First-principles data

Ag | DFT (PBE) | bulk modulus: 91 GPa; vs measured: bulk modulus = 100.7 GPa (298 K, isothermal)